Computed values

Calculations on C7H5BrO3 [P-1, triclinic] with r2SCAN+SOC yield a VB spin splitting of 0.00 meV, a k-linear spin-splitting coefficient of the valence band of 0.00 eV Å, a spin-splitting energy ΔE (CB) of 0.00 meV and a spin-splitting parameter α of the conduction band of 0.00 eV Å.
Calculations on SnRh3 [Pm-3m, cubic] with DFT (r2SCAN) yield an incompressibility of 223 GPa.